Simulation summary

At the rev-vdW-DF2 level, O adsorbed on Al/Rh-terminated RhAl(110) (1.3 O atoms/nm², most stable site) shows a max. host atom displacement of 0.13 Å and a host deformation energy of 0.15 eV. At the rev-vdW-DF2 level, the transition state for diffusion of B into the TiN(100) surface (1.4 B atoms/nm², between its most stable site on the surface and that up to 2.15 Å deep) (remark: magnetic, but relaxed without spin; the highest saddle may be that of a move along the surface; the saddle leads to a state with a displaced host atom) shows a max. host atom displacement of 1.23 Å and a host deformation energy of 4.61 eV.